DFT results

| Compound | Symmetry | System | Theory | Remark | Result |
|---|---|---|---|---|---|
| cubic Ru | Fm-3m | fully relaxed (111)[1-10] shear deformation | DFT (r2SCAN) | past the first instability in r2SCAN | stiffness of the softest long-wavelength acoustic wave (at 10.5% shear strain) 123.8 GPa; stiffness of the softest long-wavelength acoustic wave (at 14% shear strain) 106.2 GPa; stiffness of the softest long-wavelength acoustic wave (at 21% shear strain) 14.5 GPa |
| GaN | - | complex of gallium-site aluminum and gallium-site magnesium, charge 0, spin 1/2, about C1 symmetry, nucleus: Ga with 4 N at 1.91 to 1.96 Å, 1.91 Å from the atom with the most spin, the lower in isotropic coupling's size of 2 such | DD-PBE0 on HSE06 geometries | may not be the lowest state of this charge; not fully relaxed; the cell is far too small for this state | quadrupole coupling eQVzz/h of ⁶⁹Ga -12.2 MHz; net spin on the atom (in its Voronoi cell) -0.001 electrons |